Computed values

DFT-HSE06 run on triclinic C₂₀H₁₂AgN₃O₃ (P1̄) finished: calculated minimum direct band gap = 3.01 eV, calculated Eg^SOC = 2.85 eV
DFT-r2SCAN run on orthorhombic Ba₂SrGe₆ (Immm) finished: plasma frequency ωp = 2.50 eV, root-mean-square Fermi velocity = 5.01 ×10⁵ m/s, ρ0 × λ = 43.1 ×10⁻¹⁶ Ω m², lowest plasma frequency ωp = 0.83 eV, maximum Drude plasma frequency = 3.34 eV, ρλ along the most favorable axis = 23.3 ×10⁻¹⁶ Ω m²
r2SCAN+rVV10 run on orthorhombic SrCaBi₃ (Pnna) finished: zz component of the Sr electric-field-gradient tensor in its principal axis system = -1.29 ×10²¹ V/m², ηQ(Sr) = 0.67, modulus of the strontium nuclear quadrupole coupling e²Qq/h = 9.49 MHz, highest Sr NQR frequency = 1.52 MHz, zz component of the Ca electric-field-gradient tensor in its principal axis system = 0.91 ×10²¹ V/m², ηQ(Ca) = 0.74
DFT-r2SCAN run on monoclinic Sc₆CN₂ (C2/m) finished: spectral reflectance R(λ) at 450 nm = 25 %, spectral reflectance R(λ) at 550 nm = 33 %, spectral reflectance R(λ) at 633 nm = 44 %, spectral reflectance R(λ) at 650 nm = 45 %